{"compound": "monoclinic Tl2BiFeO6", "space_group": "C2/c", "method": "r2SCAN+U shifted to the HSE06 gap", "refractive index at 589 nm (at 29° from a)": 2.66, "refractive index at 589 nm (at 34° from c)": 2.82, "refractive index at 589 nm (along b)": 2.91}
{"compound": "triclinic MnH2Br4", "space_group": "P-1", "method": "r2SCAN+U+rVV10 shifted to the HSE06 gap", "refractive index at 589 nm (at 20° from c)": 1.80, "refractive index at 589 nm (at 29° from a)": 1.83, "refractive index at 589 nm (at 39° from b)": 2.09}
{"compound": "triclinic C5H5AuClNO", "space_group": "P-1", "method": "r2SCAN+rVV10 shifted to the HSE06 gap", "refractive index at 589 nm (at 44° from c)": 1.76, "refractive index at 589 nm (at 35° from a)": 2.00, "refractive index at 589 nm (at 46° from c)": 2.20}
{"compound": "triclinic C12H10BiBr3N2", "space_group": "P-1", "method": "r2SCAN+rVV10 shifted to the HSE06 gap", "refractive index at 589 nm (at 44° from c)": 1.89, "refractive index at 589 nm (at 40° from b)": 2.13, "refractive index at 589 nm (at 26° from a)": 2.40}
{"compound": "triclinic C9H14O3", "space_group": "P-1", "method": "r2SCAN+rVV10 shifted to the HSE06 gap", "refractive index at 589 nm (at 36° from c)": 1.61, "refractive index at 589 nm (at 29° from b)": 1.66, "refractive index at 589 nm (at 57° from c)": 1.77}
{"compound": "C3H3O3N3", "space_group": "C2/c", "method": "r2SCAN+rVV10 shifted to the HSE06 gap", "refractive index at 589 nm (at 40° from a)": 1.41, "refractive index at 589 nm (along b)": 1.80, "refractive index at 589 nm (at 39° from c)": 1.82}
{"compound": "tetragonal Bi2ScO4Cl", "space_group": "P4/mmm", "method": "r2SCAN shifted to the HSE06 gap", "refractive index at 589 nm (across c)": 2.37, "refractive index at 589 nm (along c)": 2.33}
{"compound": "PbLa2F8", "space_group": "C2/m", "method": "r2SCAN shifted to the HSE06 gap+SOC", "refractive index at 589 nm (at 36° from a)": 1.70, "refractive index at 589 nm (along b)": 1.73, "refractive index at 589 nm (at 13° from c)": 1.73}
{"compound": "orthorhombic Bi2TeS5", "space_group": "Cmcm", "method": "r2SCAN+rVV10 shifted to the HSE06 gap", "refractive index at 589 nm (along a)": 4.70, "refractive index at 589 nm (along b)": 3.41, "refractive index at 589 nm (along c)": 3.66}
{"compound": "triclinic C10H10BrNS", "space_group": "P-1", "method": "r2SCAN+rVV10 shifted to the HSE06 gap", "refractive index at 589 nm (at 19° from a)": 1.64, "refractive index at 589 nm (at 6° from c)": 1.98, "refractive index at 589 nm (at 43° from b)": 2.10}
{"compound": "trigonal TlAgThCl6", "space_group": "P-31c", "method": "r2SCAN+rVV10 shifted to the HSE06 gap", "refractive index at 589 nm (across c)": 1.83, "refractive index at 589 nm (along c)": 1.82}
{"compound": "orthorhombic Mg2TiSiN4", "space_group": "Pmn2_1", "method": "r2SCAN shifted to the HSE06 gap", "refractive index at 589 nm (along a)": 2.29, "refractive index at 589 nm (along b)": 2.22, "refractive index at 589 nm (along c)": 2.33}
{"compound": "tetragonal Li2EuGeS4", "space_group": "I-42m", "method": "r2SCAN shifted to the HSE06 gap", "refractive index at 589 nm (across c)": 2.33, "refractive index at 589 nm (along c)": 2.29}
{"compound": "AgAuH2F8", "space_group": "C2/m", "method": "r2SCAN+rVV10 shifted to the HSE06 gap", "refractive index at 589 nm (perpendicular to the bc plane)": 1.88, "refractive index at 589 nm (along b)": 1.91, "refractive index at 589 nm (along c)": 5.26}
{"compound": "trigonal TlNpCl6", "space_group": "P-31c", "method": "r2SCAN+rVV10 shifted to the HSE06 gap", "refractive index at 589 nm (across c)": 2.18, "refractive index at 589 nm (along c)": 2.21}
{"compound": "Ca2ZnBiSb", "space_group": "Pmmn", "method": "r2SCAN shifted to the HSE06 gap+SOC", "refractive index at 589 nm (along a)": 4.20, "refractive index at 589 nm (along b)": 4.15, "refractive index at 589 nm (along c)": 4.60}
{"compound": "orthorhombic BaLaAuTe2Se", "space_group": "Cmcm", "method": "r2SCAN+rVV10 shifted to the HSE06 gap", "refractive index at 589 nm (along a)": 3.41, "refractive index at 589 nm (along b)": 3.45, "refractive index at 589 nm (along c)": 3.29}
{"compound": "Tl2CuSnS4", "space_group": "I-4", "method": "r2SCAN+rVV10 shifted to the HSE06 gap", "refractive index at 589 nm (across c)": 3.04, "refractive index at 589 nm (along c)": 2.59}
{"compound": "Ca2GeBr6", "space_group": "P-31m", "method": "r2SCAN+rVV10 shifted to the HSE06 gap", "refractive index at 589 nm (across c)": 2.09, "refractive index at 589 nm (along c)": 2.02}
{"compound": "orthorhombic BaMgGeS4", "space_group": "Fdd2", "method": "r2SCAN+rVV10 shifted to the HSE06 gap", "refractive index at 589 nm (along a)": 2.19, "refractive index at 589 nm (along b)": 2.16, "refractive index at 589 nm (along c)": 2.23}
{"compound": "orthorhombic FrNiInF6", "space_group": "Imma", "method": "r2SCAN+U shifted to the HSE06 gap", "refractive index at 589 nm (along a)": 1.54, "refractive index at 589 nm (along b)": 1.52, "refractive index at 589 nm (along c)": 1.53}
{"compound": "monoclinic C7H13NO8", "space_group": "P2_1", "method": "r2SCAN+rVV10 shifted to the HSE06 gap", "refractive index at 589 nm (along b)": 1.52, "refractive index at 589 nm (at 26° from c)": 1.59, "refractive index at 589 nm (at 36° from a)": 1.63}
{"compound": "CeOF2", "space_group": "P4/mmm", "method": "r2SCAN shifted to the HSE06 gap", "refractive index at 589 nm (across c)": 1.50, "refractive index at 589 nm (along c)": 2.01}
{"compound": "tetragonal YAgOSe", "space_group": "P4/nmm", "method": "r2SCAN shifted to the HSE06 gap", "refractive index at 589 nm (across c)": 2.89, "refractive index at 589 nm (along c)": 2.83}